Computed values

1. LiNb2O12Sr4Ta (I4/mmm): HSE06 (remark: doubtful: the cell and its end members may not have kept one structure) energy of mixing ΔE_mix (reference states: LiSr4Ta3O12 and LiSr4Nb3O12, both in space group Im-3m) -0.251 meV atom⁻¹